The reaction Ru(tmm)(CO)3 → Ru(tmm)(CO)2* + CO (Ru(tmm)(CO)3 = tricarbonyl(trimethylenemethane)ruthenium) at a full inhibitor layer of butanoic acid (bound by nPrCOOH + OH* → C4H7O2* + H2O; 0.7 per nm²) on methylated a-SiO2 (SiOCH model) with 2.8 Si-CH3 and 1.4 OH per nm² (at a gas pressure of 10 Pa, in a 1.45 nm² simulation cell) was studied in transition-state theory on ωB97M-V//r2SCAN+rVV10 (remark: not checked against measurements; an unconfirmed saddle; one patch of a glass that a learned potential made; the slab may have a lower form; with estimated vibrations), where its Arrhenius E_a of the reaction from the adsorbed state at 250 °C equals 1.55 eV, its log10[k(250 °C)/s⁻¹] for the adsorbed precursor state reacting equals -1.9, its log k_b (base 10, backward reaction, s⁻¹) at 250 °C equals 8.1 and its log10 of the reactive uptake coefficient at 250 °C equals -14.8.